GGA-PBEsol run on hexagonal Sc₄C₂SSe (P6̄m2, #187) finished: density of states within about 0.2 eV of the Fermi level = 0.106 states/eV per atom, shear modulus (Hill average) = 92.25 GPa, Young's modulus (Hill average) = 223.7 GPa, elastic constant C11 = 244.4 GPa, elastic constant C12 = 70.78 GPa, elastic constant C13 = 68.19 GPa
HSE06+D3(BJ) run on rhombohedral zirconium disulfide (ZrS₂) (R3̄m, #166), at 1.5 GPa finished: volume = 21 Å³ per atom
BEEF-vdW run on SrRuCoAs2 (I-4m2) finished: volume = 20 Å³ per atom
AM05 run on tetragonal TiMoN (P4/nmm, #129) finished: density of states within about 0.4 eV of the Fermi level = 0.557 states/eV per atom